DFT results

HSE06 on r2SCAN geometries gives an In atom (neighbours O at 2.05, 2.12, 2.16 and 2.24 Å; nearest metal Ga at 2.98 Å; 1.83 Å from the defect) with the most spin in its sphere at an O vacancy (charge +1; the missing O was bonded to 3 In; nearest metals In at 1.8 Å, In at 2.0 Å, In at 2.2 Å, Zn at 3.2 Å and Zn at 3.4 Å) in amorphous InGaZnO4 of low density (4.75 g/cm³) (remark: not checked against measurements; a learned potential made the glass; this method's Ga and In couplings were 30 to 70% too small in two measured radicals; the isotropic part lacks core polarization; this form is never the stable one in HSE06) a ¹¹⁵In hyperfine tensor average (A_xx + A_yy + A_zz)/3 of 2495 MHz, a smallest-magnitude principal value of the ¹¹⁵In hyperfine tensor of 2409 MHz, a ¹¹⁵In HFCC (intermediate-magnitude principal component) of 2412 MHz and an A_max(¹¹⁵In) (hyperfine principal value of largest magnitude) of 2665 MHz.